Calculated properties

Crystal & Symmetry & Method & Result \\
\hline
AgPdTe$_{2}$ & P$\bar{3}$m1, trigonal & r2SCAN+rVV10 & ΔE$_{f}$ -0.19 eV per atom \\
CoSi$_{2}$O$_{5}$ & Cccm, orthorhombic & r2SCAN+U & magnetization M 0.00 μB/atom \\
(C6H2O2Cl2)(Br2) & P-1 & r²SCAN & ΔE$_{f}$ -0.17 eV per atom \\
dichromium pentoxide & C2/m, monoclinic & r2SCAN+U & min(E$_{non}$-FM) − E$_{FM}$ -91.5 meV per magnetic atom \\